Calculated properties

Task: estimate the DFT (r2SCAN) result for AuAsF$_{6}$ (#15).
Answer: nearest-neighbour bond length d(As–F) 1.72 Å and nearest-neighbour bond length d(Au–F) 2.12 Å

Q: What does DFT (r2SCAN) give for ZnCa$_{2}$BaO$_{4}$ (#63)?
A: The nearest-neighbour bond length d(Zn–O) is 1.93 Å, the nearest-neighbour bond length d(Ca–O) is 2.29 Å and the nearest-neighbour bond length d(Ba–O) is 2.74 Å.

Task: estimate the r2SCAN+rVV10 result for Cs2NaBi (P63/mmc).
Answer: nearest-neighbour bond length d(Na–Bi) 3.38 Å and nearest-neighbour bond length d(Cs–Bi) 3.96 Å

Q: What does DFT (r2SCAN) give for Cu$_{5}$RuY$_{6}$ (#65)?
A: The nearest-neighbour bond length d(Y–Cu) is 2.95 Å and the nearest-neighbour bond length d(Y–Ru) is 2.95 Å.

Q: What does DFT (r2SCAN) give for NbPd9Ag2 (P4/mmm)?
A: The nearest-neighbour bond length d(Nb–Pd) is 2.73 Å, the shortest Pd–Pd distance is 2.73 Å and the nearest-neighbour bond length d(Pd–Ag) is 2.79 Å.

Q: What does DFT (r2SCAN) give for Hf2Pd2GaSb (I-42d)?
A: The nearest-neighbour bond length d(Hf–Pd) is 2.64 Å, the nearest-neighbour bond length d(Pd–Ga) is 2.69 Å and the nearest-neighbour bond length d(Pd–Sb) is 2.71 Å.

Q: What does DFT (r2SCAN) give for CaPd2Au (R-3m)?
A: The shortest Pd–Pd distance is 2.69 Å, the nearest-neighbour bond length d(Pd–Au) is 2.71 Å, the nearest-neighbour bond length d(Ca–Pd) is 3.08 Å and the nearest-neighbour bond length d(Ca–Au) is 3.14 Å.

Q: What does DFT (r2SCAN) give for GaZn$_{2}$Pd$_{4}$Ge (#123)?
A: The nearest-neighbour bond length d(Pd–Ga) is 2.65 Å, the nearest-neighbour bond length d(Pd–Ge) is 2.65 Å and the nearest-neighbour bond length d(Pd–Zn) is 2.65 Å.